Computed values

| Crystal | Symmetry | measured | Method | Result |
|---|---|---|---|---|
| monoclinic SrLaTa2O3N3 | No. 7 | - | r²SCAN+rVV10 | theoretical density 8.58 g/cm³; ΔE vs. competing phases 1 meV per atom; E_coh per atom 7.11 eV/atom |
| monoclinic Ca3PdCu | No. 11 | - | DFT (r2SCAN) | theoretical density 3.71 g/cm³; ΔE vs. competing phases 23 meV per atom; E_coh per atom 3.20 eV/atom; N(EF) 0.44 per eV per atom |
| Zr3SnO8 | P1 | - | DFT (r2SCAN) | theoretical density 6.07 g/cm³; ΔE vs. competing phases 33 meV per atom; E_coh per atom 6.83 eV/atom |
| orthorhombic ScIrGe | No. 62 | - | DFT (r2SCAN) | theoretical density 10.30 g/cm³; ΔE vs. competing phases -68 meV per atom; E_coh per atom 6.03 eV/atom; N(EF) 0.24 per eV per atom |
| rhombohedral Nb2Zn17 | No. 166 | - | DFT (r2SCAN) | theoretical density 7.95 g/cm³; E_coh per atom 2.00 eV/atom; N(EF) 0.239 per eV per atom |
| UPt3 | P63/mmc | density = 19.43 g/cm³ (DO19 type, X-ray density, X-ray diffraction) | DFT (r2SCAN) | theoretical density 19.17 g/cm³; ΔE vs. competing phases -67 meV per atom; E_coh per atom 6.51 eV/atom; N(EF) 1.11 per eV per atom |
| orthorhombic Cr5Ga | No. 65 | - | DFT (r2SCAN) | theoretical density 6.84 g/cm³; ΔE vs. competing phases 18 meV per atom; E_coh per atom 3.41 eV/atom; N(EF) 0.04 per eV per atom |
| hexagonal ordered YTe0.25S0.75 | No. 194 | - | DFT (r2SCAN) | theoretical density 5.23 g/cm³; ΔE vs. competing phases 9 meV per atom; E_coh per atom 5.55 eV/atom; N(EF) 0.33 per eV per atom |
| monoclinic LaCuTeS | No. 14 | - | DFT (r2SCAN) | theoretical density 6.33 g/cm³; ΔE vs. competing phases -10 meV per atom; E_coh per atom 4.77 eV/atom |
| rhombohedral Au5In | No. 155 | - | DFT (r2SCAN) | theoretical density 16.85 g/cm³; ΔE vs. competing phases 0 meV per atom; E_coh per atom 3.35 eV/atom; N(EF) 0.29 per eV per atom |
| CdAlBiTe | R3m | - | r²SCAN+rVV10 | theoretical density 5.98 g/cm³; E_coh per atom 2.77 eV/atom |
| hexagonal lanthanum oxysulphide | - | density = 5.77 g/cm³ | DFT (r2SCAN) | theoretical density 5.72 g/cm³; ΔE vs. competing phases -121 meV per atom; E_coh per atom 6.75 eV/atom |